{"formula": "Mn2O12S3Tl2", "sg": "P213, cubic", "xc": "r2SCAN+U", "shear modulus [GPa]": 27, "Young's modulus [GPa]": 70}
{"formula": "ordered Mg0.5Cd0.5Te0.75Se0.25", "sg": "P-4m2, tetragonal", "xc": "r2SCAN+rVV10", "volume [Å³/atom]": 32.0}